Task: estimate the r2SCAN+rVV10 result for a free-standing (110) film of 5 cation layers cut from tetragonal (P42/nmc) HfO2 (indexed on a 3.6 × 3.6 × 5.2 Å cell, bare, held to its symmetry) (remark: the same calculation in HSE06 missed its lab check; keeps its phase only while its symmetry is held; the k-mesh can miss a band edge).
Answer: E<sub>vac</sub> − E<sub>VBM</sub>(bulk) averaged over both surfaces 8.28 eV

Q: What does one-shot HSE06 on r2SCAN+rVV10 orbitals and geometries give for a free-standing (101) film of 8 cation layers cut from monoclinic (P21/c) ZrO2 (bare) (remark: not checked against measurements; the k-mesh can miss a band edge)?
A: The mean ionization potential (IP) of the top and bottom surfaces is 7.05 eV, the electron affinity E<sub>vac</sub> − E<sub>C</sub> (avg. of both sides) is 1.47 eV and the calculated electronic band gap (counting any surface states) is 5.6 eV.

Task: estimate the one-shot HSE06 on r2SCAN+rVV10 orbitals and geometries result for a freestanding Hf<sub>0.5</sub>Zr<sub>0.5</sub>O<sub>2</sub> membrane with (100) faces and 6 cation layers, derived from the antipolar orthorhombic Pbca polymorph (Miller indices referred to a 10.0 × 5.2 × 5.1 Å cell, alternating Hf and Zr planes, 1×2 supercell, clean surfaces) (remark: not checked against measurements; the k-mesh can miss a band edge).
Answer: mean ionization potential (IP) of the top and bottom surfaces 8.15 eV, electron affinity E<sub>vac</sub> − E<sub>C</sub> (avg. of both sides) 2.79 eV and calculated electronic band gap (counting any surface states) 5.4 eV